CaPd$_{2}$F$_{8}$ in C2/m, #12 | r2SCAN shifted to the HSE06 gap | calculated onset above band gap 0.03 eV | onset of direct absorption at 10 per μm 3.26 eV | direct absorption at 589 nm 0.00 per μm | efficiency of an ideal solar cell 0.5 μm thick by direct absorption 2.5 %
TiFe$_{3}$Si$_{2}$ in P$\bar{3}$m1, #164 | r2SCAN shifted to the HSE06 gap | calculated onset above band gap 0.05 eV | onset of direct absorption at 10 per μm 1.55 eV | direct absorption at 589 nm 31 per μm | efficiency of an ideal solar cell 0.5 μm thick by direct absorption 31.2 %
Rb4IrO4 in I4/m | r2SCAN shifted to the HSE06 gap | calculated onset above band gap 0.04 eV | onset of direct absorption at 10 per μm 3.09 eV | direct absorption at 589 nm 0.00 per μm | efficiency of an ideal solar cell 0.5 μm thick by direct absorption 3.1 %
TaBr$_{2}$Cl$_{2}$ in Immm, #71 | r2SCAN+rVV10 shifted to the HSE06 gap | calculated onset above band gap 0.66 eV | onset of direct absorption at 10 per μm 3.70 eV | direct absorption at 589 nm 0.00 per μm | efficiency of an ideal solar cell 0.5 μm thick by direct absorption 7.8 %